According to DFT (PBEsol), Ru30Si45O25 (amorphous) (melt-quenched) (remark: its elements have begun to separate, so it may depend on the cell's size; a learned potential made the glass) has a shortest distance from O to the nearest O of 2.39 Å, a shortest distance from O to the nearest Ru of 2.09 Å, a shortest distance from O to the nearest Si of 1.59 Å, a shortest distance from Ru to the nearest Ru of 2.48 Å, a shortest distance from Ru to the nearest Si of 2.22 Å and a shortest distance from Si to the nearest Si of 2.34 Å.
At the DFT (PBEsol) level, randomly distributed O interstitials in TiSi (titanium monosilicide) [Pnma] (12.0 per 100 lattice sites) (remark: a cell changed shape, which a film might not allow) shows a shortest distance from O to the nearest O of 2.45 Å, a shortest distance from O to the nearest Si of 1.67 Å, a shortest distance from O to the nearest Ti of 1.94 Å, a shortest distance from Si to the nearest Si of 2.24 Å, a shortest distance from Si to the nearest Ti of 2.45 Å and a shortest distance from Ti to the nearest Ti of 2.96 Å.